| compound | case | theory | remark | work function Φ of the adsorbate/substrate system [eV] |
|---|---|---|---|---|
| Ru(0001) with one hcp-bound O atom per four top-layer Ru atoms (2×2 periodicity) | intact adsorbed BH3, adsorbed at a surface density of 0.99 × 10¹⁴ per cm² | r²SCAN on r²SCAN+rVV10 geometries | at best metastable, as a reacted form is lower | 5.24 |